{"compound": "Hf3ZrSi4S4", "space_group": "I4mm", "method": "PW91", "remark": "doubtful: it includes the strain energy of another functional's geometry", "formation enthalpy [eV atom⁻¹]": -1.15}